First-principles data

Li2CdGe (Fm-3m), (110) surface, 6.7 Å film by r²SCAN+rVV10 (remark: doubtful: it includes the strain energy of another functional's geometry) => E_surf 0.81 J/m2
Sc4N2Se3 (C2/m) by DFT (PBEsol) (remark: without LO-TO splitting) => highest-frequency Γ mode without LO–TO splitting 707 1/cm
NaScS2 (R-3m), (11-20) surface, 7.4 Å film by DFT (PBEsol) => E_surf 0.79 J/m2
CrRu (Pm-3m) by DFT (PBEsol) => DOS within ~0.4 eV of EF 1.446 states/eV per atom, spin polarisation of the electronic states near the Fermi level 58.90 %, largest single-site spin moment (m_max) 1.696 μ_B
Ni4Co4Si3Ge (Pm) by PET-OMat-S (machine-learned potential) => E_form -0.42 eV per atom
ZnSnGe2O7 (C2), substitutional Al impurity at the Sn site, site fraction 1/4 by r2SCAN meta-GGA => calculated widest gap in the density of states around EF 2.962 eV, calculated highest occupied to lowest unoccupied eigenvalue gap 0.000 eV
MnAu2Zn (Fm-3m) by DFT-LDA => DOS within ~0.4 eV of EF 0.459 states/eV per atom, spin polarisation of the electronic states near the Fermi level -33.45 %, largest single-site spin moment (m_max) 3.568 μ_B, MAE (positive for easy axis) 0.000 meV/atom, magnetocrystalline anisotropy energy per unit volume (positive values favor an easy axis) 0.000 MJ/m³, orbital part of the moment on the most strongly magnetic element -0.025 μ_B
Ba2YHfO6 (Fm-3m) by vdW-DF2 => DOS within ~0.4 eV of EF 0.833 states/eV per atom